Calculated properties

When polar orthorhombic (Pca21) Hf0.5Zr0.5O2 with Sm on 6.25% of the cation sites and compensating vacancies on 1.56% of the O sites (stress-free, one quasi-random Hf15Zr15Sm2O63 cell) is calculated with r2SCAN+rVV10, the mean static permittivity (at fixed strain) is 23.3, the static permittivity along the long axis a (at fixed strain) is 20.2, the static permittivity along b (at fixed strain) is 24.4 and the static permittivity along the polar axis c (at fixed strain) is 25.2.
We ran DFT (LDA) on an anatase TiO$_{2}$ supercell of 8 formula units with 2 Ti replaced by In and 1 O vacancy (lowest arrangement found, stress-free, space group P1, the ideal anatase cell's axes a ≤ b, single domain at 0 K and fixed strain) (remark: the same calculation in r2SCAN+rVV10 missed its lab check; the anatase cell is probably only metastable; the anatase cell is partly reconstructed) and found that its mean static permittivity is 19.1, its static permittivity along a is 15.1, its static permittivity along b is 21.9 and its static permittivity along c is 20.1.